DFT results

Bi2P4O13 (C2/c), holes by r2SCAN + SOC -> Seebeck coefficient at 300 K (doping 1e+18 per cm³) 672 μV/K, Seebeck coefficient at 300 K (doping 1e+19 per cm³) 474 μV/K, Seebeck coefficient at 300 K (doping 1e+20 per cm³) 280 μV/K, Seebeck coefficient at 300 K (doping 1e+21 per cm³) 111 μV/K
rhombohedral BaMg2P2O8 (R-3, #148), hole transport by HSE06 + SOC -> Seebeck coefficient at 300 K (doping 1e+18 per cm³) 700 μV/K, Seebeck coefficient at 300 K (doping 1e+19 per cm³) 503 μV/K, Seebeck coefficient at 300 K (doping 1e+20 per cm³) 311 μV/K, Seebeck coefficient at 300 K (doping 1e+21 per cm³) 146 μV/K
monoclinic CsAs3O8 (C2/c, #15), hole transport by HSE06 + SOC -> Seebeck coefficient at 300 K (doping 1e+18 per cm³) 633 μV/K, Seebeck coefficient at 300 K (doping 1e+19 per cm³) 436 μV/K, Seebeck coefficient at 300 K (doping 1e+20 per cm³) 242 μV/K, Seebeck coefficient at 300 K (doping 1e+21 per cm³) 73 μV/K
MgNb2O6 (C2/m), holes by r2SCAN + SOC -> Seebeck coefficient at 300 K (doping 1e+18 per cm³) 754 μV/K, Seebeck coefficient at 300 K (doping 1e+19 per cm³) 556 μV/K, Seebeck coefficient at 300 K (doping 1e+20 per cm³) 359 μV/K, Seebeck coefficient at 300 K (doping 1e+21 per cm³) 174 μV/K
orthorhombic SnInAgS4 (Imma, #74), conduction electrons by HSE06 + SOC -> Seebeck coefficient at 300 K (doping 1e+18 per cm³) -281 μV/K, Seebeck coefficient at 300 K (doping 1e+19 per cm³) -112 μV/K, Seebeck coefficient at 300 K (doping 1e+20 per cm³) -40 μV/K
neodymium aluminum oxide perovskite (R-3c, #167), hole transport by r2SCAN + SOC -> Seebeck coefficient at 300 K (doping 1e+18 per cm³) 717 μV/K, Seebeck coefficient at 300 K (doping 1e+19 per cm³) 519 μV/K, Seebeck coefficient at 300 K (doping 1e+20 per cm³) 323 μV/K, Seebeck coefficient at 300 K (doping 1e+21 per cm³) 147 μV/K
monoclinic tellurium disulfide (C2, #5), hole transport by HSE06 + SOC -> Seebeck coefficient at 300 K (doping 1e+18 per cm³) 536 μV/K, Seebeck coefficient at 300 K (doping 1e+19 per cm³) 340 μV/K, Seebeck coefficient at 300 K (doping 1e+20 per cm³) 160 μV/K, Seebeck coefficient at 300 K (doping 1e+21 per cm³) 40 μV/K
triclinic Nb2Se9 (P-1, #2), conduction electrons by r2SCAN + SOC (remark: The undoped crystal's own electrons and holes change the coefficient by 10 μV/K or more up to 10¹⁹ per cm³ at 900 K, and the second set's often at heavier doping and lower temperature too. Those values hang on the gap, and on giving electrons and holes the same relaxation time. r2SCAN usually makes a gap too narrow. HSE06 gives these bands a gap of 1.48 eV) -> Seebeck coefficient at 300 K (doping 1e+18 per cm³) -622 μV/K, Seebeck coefficient at 300 K (doping 1e+19 per cm³) -424 μV/K, Seebeck coefficient at 300 K (doping 1e+20 per cm³) -233 μV/K, Seebeck coefficient at 300 K (doping 1e+21 per cm³) -74 μV/K